Computed values

Compound	Symmetry	Case	Theory	Remark	Result
Mg3Zn3S2Se4	Cm	+2% uniaxial strain along [010]	r2SCAN	-	lowest optical phonon at the zone centre (negative if imaginary) 55.34 cm⁻¹
SrCaAu<sub>2</sub>Ga<sub>2</sub> intermetallic	P-3m1	+1.5% [1-100] uniaxial strain	AM05	-	computed band gap 0.00 eV
Au<sub>5</sub>SiP	P4/mmm	-	PBEsol	-	elastic constant C33 161.2 GPa; elastic constant C44 35.36 GPa; Poisson's ratio (Hill average) 0.423; longitudinal speed of sound in a polycrystal 3.427 km/s; transverse speed of sound in a polycrystal 1.254 km/s; elastic Debye temperature 164.0 K
BeSnPAs	I2<sub>1</sub>2<sub>1</sub>2<sub>1</sub>	-	HSE06	-	computed band gap 1.38 eV
cadmium mercury zinc telluride (CdHg<sub>2</sub>Zn<sub>3</sub>Te<sub>6</sub>)	Pmm2	-	PBEsol+D3(BJ)	doubtful: it includes the strain energy of another functional's geometry	formation energy -0.20 eV/atom
L21 ZrPd<sub>2</sub>In	-	-	r2SCAN	-	volume 17.8 Å³/atom
WCu<sub>2</sub> intermetallic	I4/mmm	-	r2SCAN	-	lowest optical phonon at the zone centre (negative if imaginary) 140.2 cm⁻¹
hafnium vanadium nitride (Hf<sub>2</sub>VN<sub>3</sub>)	Immm	-	PET-OMat-S (machine-learned potential)	-	shear modulus (Hill average) 119.4 GPa; Young's modulus (Hill average) 308.9 GPa; Poisson's ratio (Hill average) 0.294; longitudinal speed of sound in a polycrystal 5.990 km/s; transverse speed of sound in a polycrystal 3.238 km/s; elastic Debye temperature 484.7 K
NiAs-type PtSn	P6<sub>3</sub>/mmc	-	r2SCAN	-	density of states within about 0.2 eV of the Fermi level 0.345 states/eV per atom; mean Fermi velocity 10.87 10⁵ m/s
Ga<sub>4</sub>N<sub>2</sub>AsSb	Pmm2	-	PET-MAD-S 1.6 (machine-learned potential)	-	formation energy -0.07 eV/atom
Li2HfCl6	R-3	-	optB88-vdW	-	volume 22.1 Å³/atom
Ag<sub>2</sub>Al<sub>2</sub>Se<sub>3</sub>Te	C2	(001) in-plane biaxial strain of -2%	optB86b-vdW	-	computed smallest direct gap 1.200 eV
barium scandium oxide (Ba<sub>3</sub>Sc<sub>2</sub>O<sub>6</sub>)	I4/mmm	-	GW (G0W0@HSE06)	-	computed band gap 3.63 eV
Ra<sub>4</sub>As<sub>3</sub>PH<sub>4</sub>	R3m	-	r2SCAN	-	density 5.662 g/cm³; mean distance to the nearest neighbour 2.008 Å; lattice constant a 10.33 Å; lattice constant c 11.09 Å; mean distance from As to its nearest neighbour 1.541 Å; mean distance from P to its nearest neighbour 1.442 Å
MoRu2	I4/mmm	-	r2SCAN	-	volume 14.3 Å³/atom
SrZnAg intermetallic	P-6m2	-	PBEsol	-	density of states within about 0.2 eV of the Fermi level 0.581 states/eV per atom; mean Fermi velocity 6.084 10⁵ m/s; Drude plasma energy (mean over directions) 5.530 eV; Drude plasma energy (in the basal plane) 6.008 eV; Drude plasma energy (along c) 4.422 eV; resistivity times mean free path, ρλ (mean over directions) 13.24 10⁻¹⁶ Ω m²